First-principles data

[GGA-PBEsol] CNVW (space group R3m, No. 160), substitutional O impurity at the N site, 25% O-doped: lattice constant a = 3.017 Å, lattice constant c = 14.85 Å, mean distance from the doped site to its 6 nearest neighbours = 2.277 Å, change in volume per atom = 1.337 %
[GGA-PBE] I₂Li₄PbSe₂ (space group P4/mmm, No. 123), neutral Pb antisite on the Se site, periodic cell with 36 atoms: net spin moment of the cell = 1.998 μB, largest spin moment on one atom = 0.851 μB